Calculated properties

The reaction Zr-O + H2 → Zr-H + H-O of one molecule with one Zr-O bond in amorphous Zr2Al2O7 network (at one 2 Å bond selected for low product energy, attacked Zr coordinated by 6 O, leaving O by 3 Zr, Zr–O–Zr angles of 103° and 126° to the breaking bond) was studied in r²SCAN+rVV10 (remark: barely checked against measurements; a learned potential made the glass; other bonds change too; probably about 0.2 eV too low, to judge by coupled cluster on molecules; the search is unsure in glasses with a metal; includes the molecule's move from another atom, where it may react more easily; the attacked bond doesn't fully break), where its ETS − E(lowest state of the molecule beside the bond) equals 0.59 eV.
The etch step Cl2(g) → Cl (on a further Ge) + Cl (on a further Ge), with the surface's Ge-Ge and Ge-Ge parted, and Ge-F formed (the first reaction of Cl2 near the Ge-Ge back bond of (*Ge)GeF3; once the site has reacted with 2 F2) on Ge(111), with one F on each top Ge atom (1.25 nm² cell) was studied in r²SCAN+rVV10 (remark: this method missed its lab check on barriers; an adsorbed atom starts beneath the surface; another bond may react more easily), where its activation barrier relative to the adsorbed state equals 0.91 eV, its saddle-point energy relative to the separated reactants equals 0.62 eV and its overall activation barrier (maximum energy increase from any state to a subsequent one) equals 0.91 eV.
Within r²SCAN+rVV10, the reaction O-WCl4* + ZnEt2 → O-WEtCl3* + ZnEtCl (ligand swap with a co-reactant; following O-H* + WCl5 → O-WCl4* + HCl; the grafted W is bonded to one O and one OH of the surface) on hydroxylated (101) surface of α-cristobalite SiO2, 4.9 OH nm⁻², all single silanols (cell cross-section 1.63 nm² parallel to the surface) (remark: not checked against measurements) is found to have an activation barrier relative to the adsorbed state of 0.23 eV, a ΔETS with reactants at infinite separation as reference of -0.57 eV, a reverse barrier from the adsorbed products of 0.97 eV and an energetic span of the reaction path, desorption included (largest rise from any state to a later one) of 0.90 eV.
The etch step (*Ge)2(*GeF)SiF + F(g) → (*Ge)(*GeF)SiF2 + *Ge• (F• breaking the Si-Ge back bond, from the Si side) on Si0.5Ge0.5(100) (2×1) reconstruction with one F on each atom of the dimers (starting geometry around one Si atom: Si-F bond of 1.59 Å, Si-Ge bonds of 2.38, 2.39 and 2.46 Å, in a cell of 1.22 nm²) was studied in r²SCAN+rVV10 (remark: this method missed its lab check on barriers; no saddle was found; one random arrangement of the alloy; semilocal DFT tends to lower or remove radicals' barriers), where its ETS − EIS equals 0.00 eV.
The reaction ZnEt2 → ZnEt* + Et* (dissociative adsorption) on Ti(0001) clean surface (cell cross-section 1.19 nm² parallel to the surface) was studied in rev-vdW-DF2//r²SCAN+rVV10 (remark: r2SCAN+rVV10 missed its lab check on barriers; its electronic state is in doubt; may bind too weakly, as it quenches the slab's magnetism in r2SCAN+rVV10; r2SCAN+rVV10's magnetism here may be an artefact), where its activation barrier relative to the adsorbed state equals 0.61 eV.
The reaction O-H* + WF6 → O-WF5* + HF (first ligand exchange) on amorphous Al2O3 with an areal OH density of 7.2 groups/nm² (cell cross-section 1.11 nm² parallel to the surface) was studied in RPBE//r²SCAN+rVV10 (remark: r2SCAN+rVV10 missed its lab check on barriers; one patch of a glass that a learned potential made; other bonds change too), where its activation barrier relative to the adsorbed state equals 0.08 eV, its ΔETS with reactants at infinite separation as reference equals 0.24 eV, its reverse barrier from the adsorbed products equals 0.64 eV and its energetic span of the reaction path, desorption included (largest rise from any state to a later one) equals 0.26 eV.
The reaction N-H* + B(OMe)3 → N-B(OMe)2* + MeOH (first ligand exchange) on β-Si3N4(0001) surface with 6.0 NH2/nm² and 6.0 NH/nm² (calculated in a cell of 1.50 square nanometers) was studied in HSE06-D3(BJ)//r²SCAN+rVV10 (remark: r2SCAN+rVV10 missed its lab check on barriers), where its energy barrier relative to the adsorbed reactants equals 1.19 eV, its saddle-point energy relative to the reactant asymptote equals 0.62 eV, its reverse barrier from the adsorbed products equals 0.89 eV and its overall barrier for reaction and desorption, taken as the largest uphill energy difference from any earlier to any later state equals 1.19 eV.
The reaction Sn-O + NH3 → Sn-NH2 + H-O of one molecule with one Sn-O bond in amorphous SnO2 (at one 2.07 Å bond picked as typical, with the attacked Sn bonded to 5 O, and the leaving O to 3 Sn at angles of 113° and 128° to the bond) was studied in r²SCAN+rVV10 (remark: barely checked against measurements; a learned potential made the glass; other bonds change too; probably about 0.2 eV too low, to judge by coupled cluster on molecules; the search is unsure in glasses with a metal; includes the molecule's move from another atom, where it may react more easily; the attacked bond doesn't fully break), where its ETS − E(lowest state of the molecule beside the bond) equals 1.30 eV.
The reaction H2S(g) → SH* + H* (dissociative adsorption; SH goes to the In atom and H to the Sb atom) at two bonded surface atoms (bare In and bare Sb) on clean (110) surface of InSb (cell cross-section 1.80 nm² parallel to the surface) was studied in ωB97M-V//r²SCAN+rVV10 (remark: r2SCAN+rVV10 missed its lab check on barriers), where its activation barrier relative to the adsorbed state equals 1.33 eV, its ΔETS with reactants at infinite separation as reference equals 0.66 eV and its reverse activation energy equals 1.00 eV.
The reaction SiH2Cl* → SiHCl* + H* (decomposition of an adsorbed fragment; the group's H moves to a surface Si atom that is two bonds from its site, and its Si atom bonds to a surface Si atom that is bonded to its site) at two neighbouring rebonded atoms at a step's foot (Si-SiH2Cl and Si-Cl) on (001)-oriented silicon with an otherwise bare 2×1 surface and rebonded SB step edges (cell cross-section 4.73 nm² parallel to the surface) was studied in RPBE//r²SCAN+rVV10 (remark: r2SCAN+rVV10 missed its lab check on barriers; a bare dimer is flat rather than buckled in some state; its electronic state is in doubt; the steps were kept buckled, though a level form with spins is lower in some methods), where its energy barrier from a local minimum to a saddle point, largest along the path equals 0.67 eV and its barrier of the reverse reaction, largest rise from a local minimum to a saddle point equals 1.05 eV.
Within r²SCAN+rVV10, the ligand transfer Cl* + HI → I* + HCl, which hands I to a top Cu atom (originally bonded to 3 Cl) on CuCl(110) (1.60 nm² cell) (remark: this method missed its lab check on barriers; a lower path may exist; the whole slab distorted, so it may not be the real surface) is found to have an activation barrier relative to the adsorbed state of 0.24 eV, a saddle-point energy relative to the separated reactants of -0.23 eV and a reverse barrier from the adsorbed products of 0.06 eV.
Within ωB97M-V//r²SCAN+rVV10, the reaction N2H4(g) → NH2* + NH2* (dissociative adsorption; NH2 goes to the Ga atom and NH2 to the N atom) at two top atoms that face each other across a trough (bare Ga and bare N) on clean GaN(10-10) (1.32 nm² cell) (remark: r2SCAN+rVV10 missed its lab check on barriers) is found to have an activation barrier relative to the adsorbed state of 2.97 eV, a ΔETS with reactants at infinite separation as reference of 0.86 eV and a reverse activation energy of 2.50 eV.
Within RPBE//r²SCAN+rVV10, the reaction H* + H* → H2(g) (recombinative desorption) at two neighbouring top atoms (Ga-H and Ga-H) on hydrogen-covered Al0.5Ga0.5N(0001) (H on 75% of the outermost-layer atoms, 1.02 nm² cell) (remark: r2SCAN+rVV10 missed its lab check on barriers; one random arrangement of the alloy) is found to have an activation energy Ea of 2.31 eV and a reverse barrier from the adsorbed products of 0.44 eV.
The reaction H2 → H* + H* (dissociative adsorption) on bare Pd(111) (1.05 nm² cell) was studied in RPBE//r²SCAN+rVV10 (remark: r2SCAN+rVV10 missed its lab check on barriers; its electronic state is in doubt), where its activation barrier relative to the adsorbed state equals 0.05 eV, its ΔETS with reactants at infinite separation as reference equals 0.09 eV, its reverse activation energy equals 0.84 eV and its effective energy barrier (largest climb from any state to any later state on the path) equals 0.09 eV.
The etch step *AsH + HBr(g) → Br (on 1 In) + *AsH-H (HBr splitting its H-Br bond; once the site has reacted with 1 HBr) on bare (110) surface of In0.5Ga0.5As (computational cell spanning 1.46 nm² in the surface plane) was studied in HSE06-D3(BJ)//r²SCAN+rVV10 (remark: not checked against measurements; a barrierless path may exist; a lower path may exist; the alloy is an ordered stand-in), where its activation barrier relative to the adsorbed reactants equals 0.89 eV, its saddle-point energy relative to the separated-reactant asymptote equals 0.13 eV and its reverse activation energy equals 0.75 eV.
Within rev-vdW-DF2//r²SCAN+rVV10, the etch step (*C)SiF3 + HF(g) + H2O(g) → *CH + H2O(g) + SiF4(g) (HF breaking the last Si-C back bond, with H2O as the proton's relay; once the site has reacted with 2 HF) on 4H-SiC(0001):H (1 H per top Si) (computational cell spanning 0.98 nm² in the surface plane) (remark: r2SCAN+rVV10 missed its lab check on barriers; a barrierless path may exist; a higher saddle may lie on the way; a lower path may exist; on the hexagonally stacked one of this polytype's two terraces; the saddle covers only a later part of the step) is found to have an activation barrier relative to the adsorbed reactants of 1.28 eV and a saddle-point energy relative to the separated-reactant asymptote of 0.59 eV.